Computed values

1. GeInSbS4 (space group No. 119): revTPSS (remark: doubtful: it includes the strain energy of another functional's geometry) formation energy -0.28 eV per atom
2. AlCu6Ir (space group No. 166): WC (remark: doubtful: it includes the strain energy of another functional's geometry) formation energy 0.02 eV per atom
3. SrAl2SnO6 (space group I-42m): r2SCAN formation energy -2.68 eV per atom
4. ordered Sn0.25Ge0.75Se (space group No. 12): PET-MAD-S 1.6 (machine-learned potential) formation energy -0.20 eV per atom